Simulation summary

Task: estimate the r2SCAN result for cleavage along the (10-10) plane of Al1 N1 Ti2 [P6<sub>3</sub>/mmc] (MAX-phase structure, a corrugated cut whose sides interlock by 0.86 Å, with Al outermost on both sides) (remark: not checked against measurements; this cut was chosen for its relaxed work, and a flat one may break fewer bonds).
Answer: rigid W<sub>sep</sub> (both faces together, unrelaxed) 4.04 J/m^2, critical cleavage stress σ<sub>c</sub> for rigid separation 30.3 GPa, displacement jump at peak traction 0.5 Å and unrelaxed work of separation per bond broken 0.85 eV

Task: estimate the r2SCAN+rVV10 on r2SCAN geometries result for cleavage along the (010) plane of Ga<sub>2</sub>O<sub>3</sub> (gallium oxide) [C2/m] (β-gallia-type structure, axes b < c < a, β = 104°, cut between atomic planes 1.52 Å apart, with Ga and O outermost on both sides) (remark: not checked against measurements).
Answer: rigid W<sub>sep</sub> (both faces together, unrelaxed) 5.42 J/m^2 and ideal cleavage strength (rigid separation, estimated at the opening where the r2SCAN stress peaks) 40.8 GPa

Task: estimate the r2SCAN result for cleavage along the (100) plane of HfSi<sub>2</sub> (hafnium disilicide) [Cmcm] (C49 structure, axes c < a < b, a cut that shares one atomic plane's atoms between the two sides, with 1 Hf and 1 Si per cell outermost on one side and 1 Hf and 3 Si per cell on the other) (remark: not checked against measurements; r2SCAN probably overstates the clean faces' magnetism; this cut was chosen for its relaxed work, and a flat one may break fewer bonds).
Answer: rigid W<sub>sep</sub> (both faces together, unrelaxed) 4.42 J/m^2, critical cleavage stress σ<sub>c</sub> for rigid separation 26.9 GPa, displacement jump at peak traction 0.6 Å and unrelaxed work of separation per bond broken 0.73 eV

Q: What does PBEsol on rescaled r2SCAN geometries give for cleavage along the (01-11) plane of Al<sub>2</sub>O<sub>3</sub> (alumina) [R-3c] (corundum-type structure, a corrugated cut whose sides interlock by 0.44 Å, with O outermost on both sides) (remark: not checked against measurements; this cut was chosen for its relaxed work, and a flat one may break fewer bonds)?
A: The rigid W<sub>sep</sub> (both faces together, unrelaxed) is 6.23 J/m^2 and the ideal cleavage strength (rigid separation, estimated at the opening where the r2SCAN stress peaks) is 46.1 GPa.